Computed values

DFT-PBEsol predicts that BInSb2 (space group P-4m2) (uniaxially strained by +1.6% along [001], zero transverse strain) (remark: doubtful) has a room-temperature resistivity of 73.7 uOhm cm.

r²SCAN+D4 gives AgK3Na2Te3 (space group Amm2) a hole conductivity effective mass (directional harmonic mean) of 0.560 mₑ.

DFT-r2SCAN gives O6PbSeSr (space group P312) (keeping the SrPbTeO6 lattice) (remark: without LO-TO splitting) a maximum zone-center phonon frequency (no LO-TO splitting) of 635 1/cm.

rVV10 gives Sn3S2Se2Te2 (space group P3m1) a mean atomic volume of 27.8 Å3/atom.

DFT-PBEsol gives AlO6ScW (space group P-31c) a heat of formation of -2.82 eV per atom.

DFT-r2SCAN predicts that Nb2RhV (space group P4/mmm) (biaxial ε∥ = +3%, (001) plane) has an εzz (z normal to the (001) plane) of -2.705 %.

DFT (LDA) predicts that AsBiP2Sc4 (space group P2/m) (remark: doubtful: it includes the strain energy of another functional's geometry) has a heat of formation of -1.29 eV per atom.

DFT-PBEsol predicts that ordered BaAgBiSe0.5S2.5 (space group Pm) has an electron effective mass m* of 0.34 mₑ.